DFT results

CaPdCl5 (calcium palladium chloride) [C2/c] by DFT (PBEsol) -> atomic volume 24.9 Å³/atom